First-principles data

Compound & Case & Theory & Remark & Result \\
\hline
alpha-cristobalite SiO2 (101) surface carrying 4.9 × 10¹⁴ single silanols/cm² & band of the antisymmetric Si-O stretch of O bonded to two Si (one mode per cell) at the reacting site before the step O-SiMe3* + [AlMe2(OiPr)]2 → O-Al2Me3(OiPr)2* + SiMe4 (earlier: SiMe3(NMe2) binds at O-H and loses NMe2 as HNMe2), 1.6 nm² cell & rev-vdW-DF2 & - & average length of the bonds undergoing the stretching vibration 1.640 angstrom \\
product adduct in the gas-phase ligand-exchange reaction of SiH2F2 with AlH3 to give SiH3F and AlH2F & singlet & r²SCAN-D4//ωB97X-D3(BJ) & not checked against measurements & enthalpy relative to the separated reactants at 298 K -93.4 kJ/mol \\
hydroxylated α-Al2O3(0001), with 15.3 bridging OH per nm² & reaction O-SiH2(NEt2)* + H2O → O-SiH2(OH)* + HNEt2 (co-reactant's ligand exchange; following O-H* + SiH2(NEt2)2 → O-SiH2(NEt2)* + HNEt2; the grafted Si is bonded to one O of the surface), 1.37 nm² cell & transition-state theory on rev-vdW-DF2//r²SCAN+rVV10 & r2SCAN+rVV10 missed its lab check on barriers; a higher saddle may lie on the way & log_10 k(300 °C) for barrier crossing by the adsorbed reactant (k in s⁻¹) -2.8; log_10 k(400 °C) for barrier crossing by the adsorbed reactant (k in s⁻¹) -0.6 \\
the reaction Rh(MeCp)(chd)(g) + 12 O2(g) → Rh(s) + 12 CO2(g) + 15/2 H2(g) & chd: 1,3-cyclohexadiene & ωB97M-V with measured sublimation enthalpies & this method missed its lab check & heat of reaction at 298 K (ΔH) -50.11 eV \\